MS-B86bl gives Ba3ZnP2O (P4/mmm) a calculated VBM–CBM gap of 0.96 eV.